amorphous Ga-Zn-O with Ga:Zn = 5:1, O atom (bonded to 4 Ga at 1.87 to 2.23 Å), pristine, quenched model 8 by DFT-r2SCAN (remark: such values missed their lab check; a learned potential made the glass) -> ¹⁷O QCC (C_Q) 4.35 MHz, EFG asymmetry parameter η 0.51
amorphous Ga-Zn oxide (Ga:Zn = 2:1), O atom (bonded to 2 Ga and 1 Zn; 3.47 Å from the defect) at interstitial H (charge -1; as a hydroxyl; nearest metals Ga at 2.4 Å, Ga at 2.4 Å, Ga at 2.6 Å, Ga at 2.9 Å and Ga at 3.0 Å) by DFT-r2SCAN (remark: such values missed their lab check; a learned potential made the glass; metals trap two of the electrons; includes a lasting rearrangement of the glass) -> ¹⁷O QCC (C_Q) 5.26 MHz, EFG asymmetry parameter η 0.41
amorphous Ga-Zn-O with Ga:Zn = 1:2, O atom (bonded to 4 Zn; 2.73 Å from the defect) at an O vacancy holding two H (charge 0; as two H on metals; the missing O was bonded to 1 Ga and 3 Zn; nearest metals Ga at 1.8 Å, Zn at 2.1 Å, Zn at 2.2 Å, Zn at 3.1 Å and Zn at 3.2 Å) by DFT-r2SCAN (remark: such values missed their lab check; a learned potential made the glass; includes a lasting rearrangement of the glass) -> ¹⁷O QCC (C_Q) -2.41 MHz, EFG asymmetry parameter η 0.47
amorphous Ga-Zn-O with Ga:Zn = 1:1, O atom (bonded to 3 Ga at 1.85 to 1.87 Å), pristine, quenched model 5 by HSE06 on r2SCAN geometries (remark: such values missed their lab check; a learned potential made the glass) -> ¹⁷O QCC (C_Q) 5.63 MHz